Calculated properties

Task: estimate the rev-vdW-DF2 result for the reaction Rh(hfac)* → Rh* + hfac* on Rh(211) (hfac: hexafluoroacetylacetonate) (remark: this method missed its lab check; the barrier may be too low, as DFT didn't follow the whole path; the saddle is mainly another motion than the bond's breaking).
Answer: activation energy from the adsorbed reactant 0.74 eV

Task: estimate the RPBE//rev-vdW-DF2 result for CNH2(ads) → NH2(ads) + C(ads) on Ru(10-11).
Answer: activation energy from the adsorbed reactant 1.11 eV

Task: estimate the r2SCAN+rVV10//rev-vdW-DF2 result for the dissociation of adsorbed CH3N into adsorbed CH2N and H on the Co/Si-terminated CoSi(100) surface (remark: the same calculation in rev-vdW-DF2 missed its lab check; the slab's lower magnetic state isn't used).
Answer: activation energy from the adsorbed reactant 0.58 eV

Q: What does r2SCAN+rVV10//rev-vdW-DF2 give for the reaction Ta(CH3)* → Ta* + CH3* on N-terminated ε-TaN(10-11) (remark: the same calculation in rev-vdW-DF2 missed its lab check)?
A: The activation energy from the adsorbed reactant is 1.11 eV.

Q: What does optB88-vdW//rev-vdW-DF2 give for the surface reaction SiH3N(CH3)2_ads → SiH2N(CH3)2_ads + H_ads on single-crystal Mo(321) (remark: the same calculation in rev-vdW-DF2 missed its lab check; it probably has a faster way to split)?
A: The activation energy from the adsorbed reactant is 0.05 eV and the transition-state energy referenced to the vapor-phase reactant is -2.74 eV.

Task: estimate the RPBE//rev-vdW-DF2 result for cleavage of CCHCHCHC* into CHCHCHC* and adsorbed carbon on θ-CuAl2(001) terminated by Al.
Answer: activation energy from the adsorbed reactant 1.38 eV

Task: estimate the RPBE//rev-vdW-DF2 result for the reaction Ti(C6H6)2* → Ti(C6H6)* + C6H6* on Si-terminated TiSi(210) (axes b < c < a) (remark: DFT didn't follow the whole path).
Answer: activation energy from the adsorbed reactant 1.05 eV and transition-state energy referenced to the vapor-phase reactant 1.15 eV

Q: What does RPBE//rev-vdW-DF2 give for the reaction Ti(HBr)(NH2)* → Ti(NH2)* + HBr* on N/Ti-terminated TiN(100) (remark: freeing the products takes more than this barrier; a reactant or product has no intact minimum)?
A: The activation energy from the adsorbed reactant is 0.46 eV.

Task: estimate the rev-vdW-DF2 result for the reaction C2H4* → 2 CH2* on Si-terminated hexagonal MoSi2(10-11) (remark: this method missed its lab check; a much lower path may exist).
Answer: activation energy from the adsorbed reactant 1.51 eV and transition-state energy referenced to the vapor-phase reactant 0.06 eV

Q: What does optB88-vdW//rev-vdW-DF2 give for Al(CH3)F_ad → Al(CH3)_ad + F_ad on Al-terminated γ-TiAl (110) (remark: the same calculation in rev-vdW-DF2 missed its lab check)?
A: The activation energy from the adsorbed reactant is 0.42 eV.

Task: estimate the optB88-vdW//rev-vdW-DF2 result for the reaction Mo(C6H6)* → Mo(cyclo[CCHCHCHCHCH])* + H* on Mo/N-terminated β-Mo2N(001) (remark: the same calculation in rev-vdW-DF2 missed its lab check).
Answer: activation energy from the adsorbed reactant 0.82 eV

Q: What does r2SCAN+rVV10//rev-vdW-DF2 give for the dissociation of adsorbed IrF into adsorbed Ir and F on Ir(111) (remark: the same calculation in rev-vdW-DF2 missed its lab check; the top lies below the separated reactants or products)?
A: The activation energy from the adsorbed reactant is 1.42 eV.

Task: estimate the rev-vdW-DF2 result for *CH2 → *CH + *H on t-WSi2(112) (tetragonal phase, Si-terminated) (remark: this method missed its lab check; the surface itself rearranges).
Answer: activation energy from the adsorbed reactant 0.73 eV

Task: estimate the RPBE//rev-vdW-DF2 result for B2* → 2 B* on Al/Rh-terminated RhAl(110) (remark: the barrier may be too low, as DFT didn't follow the whole path).
Answer: activation energy from the adsorbed reactant 0.83 eV

Q: What does r2SCAN+rVV10//rev-vdW-DF2 give for the elementary step NH2* + * → NH* + H* on Mo3Si(110) with Si termination (remark: the same calculation in rev-vdW-DF2 missed its lab check)?
A: The activation energy from the adsorbed reactant is 1.59 eV.

Q: What does optB88-vdW//rev-vdW-DF2 give for CHCHCHCHC* dissociation into CHCHCH* and CHC* on the Al/Ir-terminated IrAl(110) surface (remark: the same calculation in rev-vdW-DF2 missed its lab check)?
A: The activation energy from the adsorbed reactant is 0.97 eV.

Q: What does rev-vdW-DF2 give for the reaction CH3CH(C)CH3* → CH3C(C)CH3* + H* on Al/Ni-terminated NiAl(110) (remark: this method missed its lab check)?
A: The activation energy from the adsorbed reactant is 0.77 eV.

Q: What does r2SCAN+rVV10//rev-vdW-DF2 give for the reaction CH3C(C)O* → CH3CO* + C* on Co(0001) (remark: the same calculation in rev-vdW-DF2 missed its lab check)?
A: The activation energy from the adsorbed reactant is 1.06 eV.

Task: estimate the rev-vdW-DF2 result for COH(ads) → CO(ads) + H(ads) on Si-terminated IrSi(011) (axes b < a < c) (remark: this method missed its lab check).
Answer: activation energy from the adsorbed reactant 0.58 eV

Task: estimate the RPBE//rev-vdW-DF2 result for the decomposition RhH(PF3)3* → Rh(PF3)3* + H* over MnP-structured RhSi (011), Si termination, axes b < a < c.
Answer: activation energy from the adsorbed reactant 0.04 eV

Q: What does rev-vdW-DF2 give for the reaction AlH2(Me-amd)* → AlH(Me-amd)* + H* on Al-terminated RuAl(100) (Me-amd: N,N'-dimethylacetamidinate) (remark: this method missed its lab check)?
A: The activation energy from the adsorbed reactant is 1.13 eV and the transition-state energy referenced to the vapor-phase reactant is -1.35 eV.

Task: estimate the RPBE//rev-vdW-DF2 result for the reaction Ni(EtCp)* → Ni(cyclo[C(CHCH3)CHCHCHCH])* + H* on Ni/Si-terminated NiSi(111) (remark: the barrier may be too low, as DFT didn't follow the whole path).
Answer: activation energy from the adsorbed reactant 0.73 eV

Q: What does optB88-vdW//rev-vdW-DF2 give for the elementary step SiClI* + * → SiI* + Cl* on NiSi2(111) with Si termination (remark: the same calculation in rev-vdW-DF2 missed its lab check)?
A: The activation energy from the adsorbed reactant is 0.22 eV.

Task: estimate the r2SCAN+rVV10//rev-vdW-DF2 result for the elementary step CHOH* + * → COH* + H* on TaSi2(10-12) with Si termination (remark: the same calculation in rev-vdW-DF2 missed its lab check; the surface itself rearranges).
Answer: activation energy from the adsorbed reactant 0.81 eV

Q: What does RPBE//rev-vdW-DF2 give for the surface reaction O3_ads → O2_ads + O_ads on single-crystal Cu(111) (remark: it probably has a faster way to split)?
A: The activation energy from the adsorbed reactant is 0.04 eV and the transition-state energy referenced to the vapor-phase reactant is -1.47 eV.

Q: What does RPBE//rev-vdW-DF2 give for the surface reaction Al(N(CH3)2)F(ads) → Al(N(CH3)2)(ads) + F(ads) on Al3Ta(110) with Al termination?
A: The activation energy from the adsorbed reactant is 0.89 eV.